First-principles data

Compound & Space group & Method & Remark & Density of states within about 0.2 eV of the Fermi level [states/eV per atom] \\
\hline
Heusler TiFe$_{2}$Sn & Fm-3m & DFT-PBE & doubtful & 0.113 \\